F⁺ fragment ion production via e⁻ + ReF$_{3}$ → ReF$_{2}$ + F⁺ + 2e⁻ in the gas phase by r²SCAN-D4//ωB97X-D3(BJ) (remark: not checked against measurements) -> 0 K thermochemical threshold energy 22.42 eV
wurtzite-phase bulk AlN, lattice relaxed to vanishing stress by r²SCAN+rVV10 (remark: not checked against measurements) -> edge a of its 4-atom cell 3.101 Å, edge b of its 4-atom cell 3.101 Å, edge c of its 4-atom cell 4.968 Å
reduced-density amorphous InGaZnO$_{4}$ (ρ = 5.24 g cm⁻³), Ga atom (bonded to 5 O at 1.84 to 2.21 Å), pristine, quenched model 1 by HSE06 on r²SCAN geometries (remark: such values missed their lab check; a learned potential made the glass) -> ⁷¹Ga quadrupole coupling constant (C_Q) -17.9 MHz
polar tetragonal (P4mm) PbTiO$_{3}$(001) slab between the (001) faces of two short-circuited iridium electrodes, 17 cation planes thick, ending in TiO2, fcc Ir strained to fit the film, abrupt single-domain model by r²SCAN+rVV10 (remark: this method missed its lab check; carriers spilled into the film in r2SCAN+rVV10, so barriers and fields reflect a pinned band edge, not the interface; includes any change in the interface's bonding) -> change in electron Schottky barrier height on polarization reversal (P away from minus toward the electrode) 0.89 eV, Δφ$_{Bn}$ on switching P from pointing toward the electrode to pointing away from it, scaled to the thick-film limit 1.08 eV, effective screening length of the electrodes 0.052 Å
an O vacancy with added S near the interface of amorphous SiO2 on amorphous InGaZnO4 (model 2), 1.3 Å into the amorphous InGaZnO4 from interface 2 by TASK (remark: one site in one model; shallow levels aren't counted; includes a wider rearrangement of the stack; its depth differs with its charge) -> stable charge state at the a-InGaZnO$_{4}$ VBM 4 e, charge state of lowest formation energy at the conduction band minimum of amorphous InGaZnO$_{4}$ 0.00 e
lanthanum-doped wurtzite GaN (16.7% of cation sites), (0001) layer under equibiaxial strain of +1%, one Ga$_{40}$La$_{8}$N$_{48}$ special quasi-random cell, domain-wall-free polarity inversion through the h-BN-like layered structure by DFT (PBEsol) (remark: not checked against measurements) -> polarization switching barrier 396.9 meV per formula unit, energy of the switched state relative to the initial state, with the dopant sites unchanged 7.6 meV per formula unit, ferroelectric polarization P$_{s}$ along c, half of the total reversal 2P_s 115.6 μC cm⁻²
rupture of the Si–N linkage upon OH⁻ attack on Si(NHSiH$_{3}$)$_{2}$F–NHSiH$_{3}$ (a molecular model of silicon nitride) in aqueous media, with 3 extra explicit water molecules and 1 M etchant, via an associative route by ωB97M-V/C-PCM//B3LYP-D4 (remark: this method missed its lab check; in ωB97M-V/SMD it lies below a neighboring minimum, so is no barrier from that side) -> Gibbs free energy of the second transition state (H transfer) relative to the separated reactants at 25 °C 17.9 kJ mol⁻¹
acid attack by aqueous H$_{3}$O⁺ on the silicon nitride model cluster Si(OH)$_{3}$-NHSiF$_{3}$ with hydrolysis of its Si–N bond, with 3 extra explicit water molecules and 1 M etchant, via an associative route by ωB97M-V/C-PCM//B3LYP-D4 (remark: this method missed its lab check; the change with temperature is unreliable; probably too high, as the hydronium must stay beside the bond; ωB97M-V's Si-N barriers are far below those from measured etch rates) -> common logarithm of the transition-state theory (TST) rate per bond per second in 1 molar etchant at 80 °C 0.1, common logarithm of the transition-state theory (TST) rate per bond per second in 1 molar etchant at 160 °C 0.7
the reactant complex of the gas-phase protolysis RhCl(PF3)2 + CH3OH → Rh(CH3O)(PF3)2 + HCl, singlet by ωB97M-V//ωB97X-D3(BJ) (remark: not checked against measurements) -> enthalpy relative to the separated reactants at 298 K -114.3 kJ mol⁻¹
dissociation of adsorbed SiClI$_{2}$ into adsorbed SiI$_{2}$ and an adsorbed Cl atom on Si-terminated PtSi(011) (axes b < a < c) by r²SCAN+rVV10//rev-vdW-DF2 (remark: the same calculation in rev-vdW-DF2 missed its lab check; a bond is so stretched that an adsorbate may be little more than its pieces; an earlier saddle may be higher; further bonds break past the saddle) -> reaction barrier measured from the adsorbed reactant 0.05 eV
non-crystalline In–Ga–Zn oxide with [In]:[Ga]:[Zn] = 4:2:3, O atom (bonded to 1 In, 2 Ga and 1 Zn; 2.73 Å from the defect) at an O vacancy holding one H (charge -1; as H on metal; the missing O was bonded to 2 In and 1 Ga; nearest metals In at 1.9 Å, In at 2.1 Å, Ga at 2.9 Å, In at 3.1 Å and Ga at 3.2 Å) by LAK on r²SCAN geometries (remark: such values missed their lab check; a learned potential made the glass; it may ionize in a larger cell; metals trap two of the electrons, and in HSE06 such forms are almost never as stable as charge +1; includes a lasting rearrangement of the glass) -> ¹⁷O quadrupole coupling constant (C_Q) -3.01 MHz
the gas-phase dissociative ionization e⁻ + Hf(SiMe3)Cl3 → HfCl3 + SiMe3⁺ + 2 e⁻ by B2GP-PLYP-D3(BJ)//ωB97X-D3(BJ) (remark: not checked against measurements) -> 0 K thermochemical threshold energy 8.96 eV